Simulation summary

formula	symmetry	case	theory	remark	result
N(CH3)3(ads) on RuAl(100) with Al termination	-	-	detailed balance with unit sticking on optB88-vdW//rev-vdW-DF2	the same calculation in rev-vdW-DF2 missed its lab check on binding energies	log10 of the desorption rate constant in s⁻¹ (200 °C) 6.6; log10 of the desorption rate constant in s⁻¹ (300 °C) 8.3; log10 of the desorption rate constant in s⁻¹ (400 °C) 9.5
W	Im-3m	in compression along [111], other stresses relaxed	r2SCAN	-	Young's modulus (at small strain) 408 GPa